- orthorhombic Au3 Cu2 Sn1 (space group Cmmm, orthorhombic): HSE06 bulk modulus 118 GPa
- trigonal N1 O2 Zr6 (space group P-31m, trigonal), in the unit cell of Zr6C2N: PBEsol bulk modulus 140 GPa
- rhombohedral Cr1 Rh1 (space group R-3m, rhombohedral): PBEsol (remark: not the ground state; doubtful) bulk modulus 287 GPa
- monoclinic Al3 La1 Pd4 (space group C2/m, monoclinic): PET-OMat-S (machine-learned potential) bulk modulus 102 GPa
- tetragonal N4 Ti4 V1 (space group I4/m, tetragonal): r2SCAN bulk modulus 252 GPa
- Zr5In2Sn (space group I4/mmm): SevenNet-l3i5 (machine-learned potential) bulk modulus 97 GPa
- tetragonal Ba1 F1 Se2 Y1 (space group P4/mmm, tetragonal): PBEsol bulk modulus 60 GPa
- orthorhombic Ni1 V1 (space group Pmma, orthorhombic): SevenNet-0 (machine-learned potential) bulk modulus 172 GPa
- trigonal La1 Nb1 O6 Zr1 (space group P-31c, trigonal): PBEsol bulk modulus 139 GPa
- tetragonal Cd1 Mg1 Rh8 Si2 Zn4 (space group I4/mmm, tetragonal): SevenNet-l3i5 (machine-learned potential) bulk modulus 169 GPa
- orthorhombic Mn3 N1 P1 (space group Cmcm, orthorhombic): PBEsol bulk modulus 254 GPa
- cubic BaZrO3 (BZO) (space group Pm-3m, cubic), in the unit cell of BaNpO3: PBEsol bulk modulus 87 GPa
- orthorhombic Au1 La1 S2 (space group Pnnm, orthorhombic): MACE-MPA-0 (machine-learned potential) bulk modulus 46 GPa
- trigonal Ni2 Pt1 (space group P-3m1, trigonal): PET-OMat-S (machine-learned potential) bulk modulus 215 GPa
- VRu7 (space group Fm-3m): PBEsol bulk modulus 325 GPa
- orthorhombic Cu2 Ge1 Hg1 S2 Se2 (space group Fmm2, orthorhombic): SevenNet-0 (machine-learned potential) bulk modulus 60 GPa